Simulation summary

formula  symmetry  experimental value  functional  remark  density [g/cm³]
La2Ir3AuGe4  P-4m2, No. 115  -  DFT (r2SCAN)  elastically unstable  11.6
Ca2Au7In  P-4m2, No. 115  -  DFT (r2SCAN)  elastically unstable  12.1
Ba2CuUO6  I4/m, No. 87  -  DFT (r2SCAN)  -  7.51
La2Mg2Rh4B  I4/mmm, No. 139  -  DFT (r2SCAN)  elastically unstable  7.68
V5Ru  Cmmm, No. 65  -  DFT (r2SCAN)  -  7.49
Sr2NiPd3Sb4  P-4m2, No. 115  -  DFT (r2SCAN)  -  7.54
La2Zn3In  Fmmm, No. 69  -  DFT (r2SCAN)  -  6.61
La2Pd3InSn4  P-4m2, No. 115  -  DFT (r2SCAN)  -  8.34
Mg4Ni3Sn8  P-4m2, No. 115  -  DFT (r2SCAN)  -  6.29
La2(SeO4)3  R-3c, No. 167  -  DFT (r2SCAN)  -  3.13
Lu2Ru3Si5  P4/mnc, No. 128  -  DFT (r2SCAN)  -  8.48
Ba2Au3Ga4Ge  P-4m2, No. 115  -  DFT (r2SCAN)  -  8.89
FeHfCl6  C2/c, No. 15  -  r²SCAN+U+rVV10  -  3.74
U6Ni  I4/mcm, No. 140  density = 17.6 g/cm³  DFT (r2SCAN)  -  18.4
Mg2NiCr3S8  R-3m, No. 166  -  DFT (r2SCAN)  -  3.34
Tl2VF6  Immm, No. 71  -  r²SCAN+U  elastically unstable  6.15
Sr2Au4In2Ga  I4/mmm, No. 139  -  DFT (r2SCAN)  -  9.64
Th2Zn17-type Y2Co17  -  Y2Co17 (Th2Ni17 type, P63/mmc): density = 8.003 g/cm³ (X-ray density)  DFT (r2SCAN)  -  8.21
Ba2Pt3CuGe4  P-4m2, No. 115  -  DFT (r2SCAN)  -  9.74
BaCu2SnTe4  I222, No. 23  -  r²SCAN+rVV10  -  5.71
niocalite (Ca7NbSi4O17F)  -  density = 3.3 g/cm³ (niocalite, calculated from X-ray cell)  DFT (r2SCAN)  -  3.29
BaCu2ZrSe4  I222, No. 23  -  r²SCAN+rVV10  -  5.27
Sr2Ag4In3Sn  P-4m2, No. 115  -  DFT (r2SCAN)  -  6.95
AgCu2TeO6  C2/c, No. 15  -  DFT (r2SCAN)  -  5.60